TiC (Fm-3m), B trapped at a vacancy of Ti, B next to 4 C, host C displaced off the lattice sites by r²SCAN (remark: not checked against measurements; the lone vacancy reconstructs, with host C displaced off the lattice sites) -> binding energy of interstitial B to the vacancy (positive if they attract, without zero-point energy) 3.07 eV, binding energy of interstitial B to the vacancy (positive if they attract, with zero-point energy) 3.08 eV